Computed values

| crystal | symmetry | system | theory | result |
|---|---|---|---|---|
| SrZnIn | P-6m2 | - | r2SCAN meta-GGA | EFG Vzz (Sr) 0.12 ×10²¹ V/m²; ηQ(Sr) 0.00; magnitude of the Sr quadrupole coupling constant 0.898 MHz; maximum strontium nuclear quadrupole resonance (NQR) frequency 0.150 MHz; EFG Vzz (Zn) 9.58 ×10²¹ V/m²; ηQ(Zn) 0.00 |
| Sc₂IrCuGa₄ | Amm2, No. 38 | - | r2SCAN meta-GGA | cell volume per atom 16.2 Å³/atom |
| strontium disulfide (SrS₂) | Immm, No. 71 | - | r2SCAN+rVV10 | me* along a 0.14 m0; electron effective mass along b 1.2 m0; electron effective mass along the c axis 47 m0 |
| PdTeI | P4₂/mmc, No. 131 | - | r2SCAN+rVV10 | C11 55.2 GPa; C12 17.3 GPa; C13 14.2 GPa; C33 88.7 GPa; C44 13.1 GPa; C66 16.4 GPa |
| MgTiNi₂Bi₂ | I-42d, No. 122 | - | r2SCAN meta-GGA | closest Ti–Ni contact distance 2.57 Å; closest Ni–Bi contact distance 2.60 Å; closest Mg–Ni contact distance 2.72 Å |
| AuZn₆Ga₁₂ | R-3, No. 148 | - | r2SCAN meta-GGA | calculated energy band gap 0.00 eV |
| Zr6AuSb2 | P-62m | - | r2SCAN meta-GGA | electronic density of states N(EF) with SO coupling 0.61 per eV per atom |
| Ca2Au3Ga4Al | P-4m2 | - | r2SCAN meta-GGA | closest Au–Ga contact distance 2.52 Å; closest Ga–Al contact distance 2.62 Å; closest Ca–Ga contact distance 3.21 Å |
| PtIn₂ | C2/m, No. 12 | - | r2SCAN meta-GGA | ħω_p (intraband, unscreened) 5.44 eV; minimum unscreened plasma energy over polarizations 4.49 eV; lowest bulk plasmon energy 12.65 eV; plasmonic quality factor −ε1/ε2 at 633 nm 0.23; solar absorptance αs (opaque) 35 %; light transmittance τv of a 10 nm layer 22 % |
| CrIr₅ | P-62m, No. 189 | 193Ir Mössbauer spectroscopy | r2SCAN meta-GGA | mean isomer shift δ with respect to metallic iridium 0.30 mm/s |
| Mg₂CuAg | P4/mmm, No. 123 | - | r2SCAN meta-GGA | wavelength of the dip in reflectivity 690 nm; dip reflectivity R_dip 70 % |
| Li₂PbSiS₄ | I-42m, No. 121 | - | r2SCAN meta-GGA | EFG Vzz (Li) 0.181 ×10²¹ V/m²; ηQ(Li) 0.00; magnitude of the Li quadrupole coupling constant 0.176 MHz; maximum lithium nuclear quadrupole resonance (NQR) frequency 0.088 MHz; EFG Vzz (Pb) 1.61 ×10²¹ V/m²; ηQ(Pb) 0.00 |
| Mg₂ZnNpO₆ | R3, No. 146 | - | r2SCAN meta-GGA | closest Mg–O contact distance 2.03 Å; closest Zn–O contact distance 2.05 Å; closest Np–O contact distance 2.06 Å |
| ScPt₉Sn₂ | P4/mmm, No. 123 | - | r2SCAN meta-GGA | resistivity × MFP, worst axis 23.9 ×10⁻¹⁶ Ω m² |
| Hf₃Ni₂Pt₂As₄ | Pm, No. 6 | - | HSE06 hybrid DFT | calculated energy band gap 0.00 eV |
| VFeAu | I4mm, No. 107 | - | r2SCAN meta-GGA | absolute value of the spin moment μS at the V site (SOC included) 1.76 Bohr magnetons; absolute value of the spin moment μS at the Fe site (SOC included) 2.89 Bohr magnetons; net spin moment with SOC 0.74 μB per formula unit |
| K3GeF7 | P4/mbm | - | r2SCAN + spin-orbit coupling | SOC-induced valence-band spin splitting 0.00 meV; spin-splitting coefficient αVB 0.00 eV Å; spin splitting ΔCB 0.00 meV; spin-splitting parameter α of the conduction band 0.00 eV Å |
| BaPdCl4 | Pbcn | - | r2SCAN+rVV10 | bulk modulus 29 GPa |
| PrGa2Al2 | I4/mmm | - | r2SCAN meta-GGA | intraband plasma frequency 5.49 eV; root-mean-square Fermi velocity 7.37 ×10⁵ m/s; bulk resistivity × electron mean free path 12.9 ×10⁻¹⁶ Ω m²; lowest Drude plasma frequency 4.96 eV; Drude plasma energy (maximum over directions) 6.42 eV; ρλ along the most favorable axis 9.87 ×10⁻¹⁶ Ω m² |
| Cr₂SiB₂ | Cmmm, No. 65 | - | r2SCAN meta-GGA | formation energy per atom -0.33 eV per atom |
| BaMgCu | P-62m | - | r2SCAN meta-GGA | formation energy per atom 0.01 eV per atom |
| Sr₃GeO | Pnma, No. 62 | - | r2SCAN+rVV10 | hole mass parallel to the c-axis 0.25 m0; effective hole mass parallel to a 0.27 m0; hole effective mass along [010] 0.28 m0 |
| C₁₄H₄N₄F₆ | P-1, No. 2 | - | r2SCAN+rVV10 | energy offset between the first and second valence bands 0.41 eV |
| CrSnMoO₆ | P4₂nm, No. 102 | - | r2SCAN+U | Nv at room temperature 2.9e+20 cm⁻³; valence-band separation Ev1 − Ev2 within the VBM spin channel 0.00 eV; energy separation between the spin-up and spin-down valence-band maxima 0.82 eV |
| Cs₂MgGeBr₆ | Fm-3m, No. 225 | - | r2SCAN+rVV10 | formation energy relative to the convex hull 34 meV per atom; crystal binding energy relative to isolated atoms 3.17 eV per atom; volumetric mass density 4.35 g cm⁻³ |
| DyMnB₄ | Pbam, No. 55 | - | r2SCAN meta-GGA | DOS at EF 0.25 per eV per atom |
| Zr₃Tc₂Al | P4/mmm, No. 123 | - | r2SCAN meta-GGA | EFG Vzz (Tc) 0.50 ×10²¹ V/m²; ηQ(Tc) 0.00; magnitude of the Tc quadrupole coupling constant 1.57 MHz; maximum technetium nuclear quadrupole resonance (NQR) frequency 0.262 MHz; EFG Vzz (Al) -0.47 ×10²¹ V/m²; ηQ(Al) 0.00 |
| ScHfIrCu | F-43m, No. 216 | - | r2SCAN meta-GGA | closest Hf–Ir contact distance 2.80 Å; closest Sc–Cu contact distance 2.80 Å |
| ZnNiFeO(PO₄)₂ | Pnma, No. 62 | - | r2SCAN+U | electron effective mass along b 0.94 m0; me* along a 9.4 m0 |
| BaBi₂F₈ | C2/m, No. 12 | - | r2SCAN meta-GGA | effective mass of electrons along the ab-plane normal 0.64 m0; electron effective mass along b 1.5 m0; me* along a 3.3 m0 |
| Rb₄Ga₂S₅ | P-1, No. 2 | - | r2SCAN+rVV10 | effective mass of holes in a direction inclined at 8° to [10−1] 3.7 m0; effective mass of holes in a direction inclined at 15° to [101] 11 m0; effective mass of holes at 7° to the ac-plane normal 47 m0 |
| K₂BaZn₂Se₄ | C2/m, No. 12 | - | r2SCAN meta-GGA | r2SCAN-calculated gap in the absence of spin-orbit effects 2.06 eV |